DFT results

LuFeNO (P4/mmm) / hybrid DFT (HSE06) / elastic stiffness c44: 84.82 GPa / largest on-site spin moment: 3.558 μ_B / ν<sub>H</sub>: 0.255 / longitudinal sound velocity v<sub>l</sub> (polycrystalline): 5.864 km/s / polycrystalline transverse sound velocity: 3.364 km/s / Debye temperature (elastic): 484.6 K
TaMoB (Cmcm) / BEEF-vdW / density of states N(E) averaged over approximately E<sub>F</sub> ± 0.2 eV: 0.369 states/eV per atom
PuTl<sub>3</sub> (Pm-3m) / DFT-PBEsol / polycrystalline transverse sound velocity: 1.429 km/s / Debye temperature (elastic): 160.7 K
ZrS<sub>3</sub> (Cmcm), +1.5% [001] uniaxial strain / HSE06+D3 / distance from Zr to its farthest first-shell neighbor: 2.710 Å / mean strain normal to the load axis: -0.373 %